At the PET-OMAD-S (machine-learned potential) level, a rock-salt lead selenide(001) slab (9.4 Å film) shows a γ_surf of 0.3 J m⁻².

According to PET-MAD-S 1.6 (machine-learned potential), an ordered Zr₀.₅Ti₀.₅O₂(100) slab [I4̄m2] (3.9 Å film) has a γ_surf of 0.8 J m⁻².

According to DFT-r2SCAN, an ordered In₀.₅Ga₀.₅Sb(010) slab [Cm] (11.4 Å film) has a γ_surf of 0.3 J m⁻².

According to DFT-PBEsol, the (010) surface of HfCoNiSi2 [C2/m] (5.5 Å film) has a γ_surf of 2.6 J m⁻².